{"formula": "Sn3As4", "sg": "P-43m", "case": "temperature: 900, bands: hse06", "xc": "Boltzmann transport with scattering in proportion to the density of states (r2SCAN's bands fitted to HSE06's, with spin-orbit coupling)", "Seebeck coefficient without doping at 900 K, with scattering in proportion to the density of states [μV/K]": -554}
{"formula": "tetragonal Tc2TiSe", "sg": "#129", "xc": "r²SCAN", "shear modulus [GPa]": 37, "Young's modulus [GPa]": 95}
{"formula": "rhombohedral TiScN2", "sg": "#166", "xc": "r²SCAN", "formation energy [eV per atom]": -2.07}
{"formula": "Tl4(TeO3)3", "sg": "P31", "case": "(20-21) surface", "xc": "r²SCAN", "remark": "perhaps lowered by a distortion", "surface energy [J/m²]": 0.27}
{"formula": "tetragonal ZnIr2Ni", "sg": "#139", "xc": "r²SCAN", "shear modulus [GPa]": 84, "Young's modulus [GPa]": 227}
{"formula": "rhombohedral AuLiGe2Cl6", "sg": "#148", "xc": "r²SCAN", "formation energy [eV per atom]": -1.05}
{"formula": "cubic NbTaCu6Te8", "sg": "#216", "case": "temperature: 900, bands: hse06, carriers: electrons, doping: 19", "xc": "strained cells' stresses (r2SCAN)", "longitudinal modulus, as AMSET was given it [GPa]": 65}
{"formula": "trigonal W5Nb3Ti2Si8N22", "sg": "#156", "xc": "r²SCAN", "formation energy [eV per atom]": -1.15}
{"formula": "rhombohedral CdSb2I2", "sg": "#166", "xc": "vdW-DF-cx", "theoretical least direct gap [eV]": 0.60}
{"formula": "orthorhombic Sn2FeSbO8", "sg": "#71", "xc": "Boltzmann equation in the hybrid HSE06", "share of the lattice thermal conductivity that is tunnelling between modes at 300 K by the Boltzmann equation in HSE06 [%]": 1.22, "mean width of the phonons, as a share of their frequency, at 300 K by the Boltzmann equation in HSE06 [%]": 0.97}
{"formula": "trigonal TiGa2SrN4", "sg": "#152", "xc": "r²SCAN", "density [g/cm³]": 5.22, "energy above competing phases [meV/atom]": 151, "cohesive energy [eV/atom]": 4.89}
{"formula": "orthorhombic Cu2TlCsO2", "sg": "#44", "xc": "r2SCAN+U", "shear modulus [GPa]": 8, "Young's modulus [GPa]": 23}
{"formula": "cubic Zr7Sc20N26", "sg": "#225", "xc": "r2SCAN, for the best-conducting or the mean polarisation", "remark": "above a zero of ε1 at 2.03 eV that is too damped to count", "energy of the lowest plasmon for the best-conducting or the mean polarisation [eV]": 13.65}
{"formula": "rhombohedral Re2TaTi(10-11) surface", "sg": "#166", "xc": "GGA-PBEsol", "work function [eV]": 3.96}
{"formula": "tetragonal Be2Pt2Li", "sg": "#139", "xc": "r²SCAN", "density [g/cm³]": 9.94, "energy above competing phases [meV/atom]": 246, "cohesive energy [eV/atom]": 4.62, "states at Fermi level [per eV per atom]": 0.26}
{"formula": "MgGe3P2", "sg": "I-4m2", "xc": "r²SCAN", "shear modulus [GPa]": 39, "Young's modulus [GPa]": 100}